## Ti at the Σ13 (31-40)[0001] symmetric tilt grain boundary in hcp Ru, one solute atom per 0.83 nm²
r²SCAN results
remark: this method missed its lab check
segregation energy from a substitutional site in bulk Ru (negative if bound) (most stable site): -0.81 eV